| compound | space group | case | method | remark | result |
|---|---|---|---|---|---|
| ordered GeS$_{0.5}$Te$_{0.5}$ | - | two-dimensional structure | DFT (PBEsol) | doubtful | E$_{vac}$ − E$_{CBM}$ 3.61 eV |
| InZnAsSe (11-20) surface | R3m, #160 | 8.3 Å thick film | HISS | - | ionization energy 6.03 eV |
| RbKN4 | C2/m | (010) surface, 6.7 Å film | HSE06 hybrid DFT | - | work function 1.13 eV |
| GeSi$_{7}$C$_{7}$Sn | Cm, #8 | neutral germanium-on-silicon antisite defect (site 5 of 7), supercell size: 48 atoms | DFT (PBEsol) | - | density of states within about 0.4 eV of the Fermi energy 0.082 states/eV per atom |
| Sn$_{5}$AuSb$_{4}$ | I4/mmm, #139 | neutral tin self-interstitial, supercell size: 30 atoms | DFT (PBEsol) | - | density of states within about 0.4 eV of the Fermi energy 0.478 states/eV per atom |
| ScTiIr | Pnma | (100) surface, 9.7 Å film | MACE-MPA-0 (machine-learned potential) | - | surface energy per unit area 1.60 J/m² |
| Sr2MgBi2 | Cmc21 | (110) surface, 18.8 Å film | HSE06 hybrid DFT | - | avg. NN distance r$_{NN}$ 3.072 Å; slab thickness d between the centres of the outermost atoms 18.14 Å; min. internuclear distance 2.837 Å |
| CuRu$_{2}$O$_{6}$ (100) surface | P4$_{2}$/mnm, #136 | 4.5 Å thick film | HSE06 hybrid DFT | - | density of states within about 0.2 eV of the Fermi energy 0.499 states/eV per atom |
| AuRh$_{2}$Y$_{4}$ (10-11) surface | R-3m, #166 | 12.4 Å thick film | BEEF-vdW | - | density of states within about 0.2 eV of the Fermi energy 0.810 states/eV per atom |
| AlNi$_{3}$YB | P6/mmm, #191 | neutral aluminum-on-yttrium antisite defect (next to 6 B, 12 Ni and 2 Y), supercell size: 36 atoms | r2SCAN meta-GGA | - | density of states within about 0.4 eV of the Fermi energy 0.528 states/eV per atom |
| BiAgSTe (100) surface | P4/nmm, #129 | 9.4 Å thick film | DFT-LDA | - | ionization energy 5.47 eV |
| La$_{8}$GeP$_{3}$Te$_{4}$ | R-3m, #166 | substitutional iodine impurity at the tellurium site (site 1 of 2), on 1 of 8 sublattice sites | DFT (PBEsol) | - | density of states within about 0.4 eV of the Fermi energy 0.402 states/eV per atom |
| B2 AlPd | - | - | LDA+SOC | - | density of states within about 0.4 eV of the Fermi energy 0.333 states/eV per atom |
| BiGaCsH (11-20) surface | P3m1, #156 | 11.3 Å thick film | HSE06 hybrid DFT | - | ionization energy 3.93 eV |
| MgSrGe (001) surface | Pnma, #62 | 12.7 Å thick film | HSE06 hybrid DFT | - | surface energy per unit area 0.75 J/m² |
| Ga$_{3}$NiRu$_{2}$Zr$_{3}$ | P-62m, #189 | - | DFT (PBEsol) | - | atomic volume 16.1 A^3/atom |
| Ba3CaPt6Cu2 | R3m | - | DFT (PBEsol) | - | E$_{f}$ -0.64 eV/atom |
| MnCuNaSe$_{2}$ | Cm, #8 | neutral manganese monovacancy, supercell size: 30 atoms | PBE0 | - | calculated HOMO-LUMO gap 0.000 eV; total magnetic moment per cell 5 μ_B; largest local magnetic moment (spin contribution) 4.329 μ_B |
| Rh$_{3}$Ru$_{4}$ (0001) surface | P6$_{3}$/m, #176 | 10.7 Å thick film | DFT-LDA | - | work function 5.28 eV |
| V$_{2}$Hf$_{3}$Se$_{9}$Te | P3m1, #156 | substitutional bismuth impurity at the vanadium site (next to 6 Se), on 1 of 6 sublattice sites | HSE06+D3(BJ) | - | total magnetic moment per cell 5.034 μ_B; largest local magnetic moment (spin contribution) 1.801 μ_B |
| SnSi$_{2}$Ge$_{3}$ (100) surface | C2/m, #12 | H-capped slab of thickness 17.2 Å | DFT (PBEsol) | - | calculated minimum direct energy gap 0.477 eV |
| CsMg2Cd2As3 | Pmmm | - | DD-r2SCANH | - | calculated largest spacing between adjacent energy levels near the Fermi level 1.603 eV; calculated HOMO-LUMO gap 1.603 eV |
| Pd$_{9}$Nb$_{2}$Sb | P4/mmm, #123 | neutral palladium monovacancy (site 2 of 4), 24-atom supercell, referenced to the pure elements | PET-MAD-S 1.6 (machine-learned potential) | - | formation energy E$_{f}$ 2.18 eV |
| Cu$_{3}$CoSc$_{4}$ (110) surface | P4/mmm, #123 | 6.7 Å thick film | DFT (PBEsol) | - | avg. NN distance r$_{NN}$ 2.643 Å; slab thickness d between the centres of the outermost atoms 4.541 Å; min. internuclear distance 2.460 Å |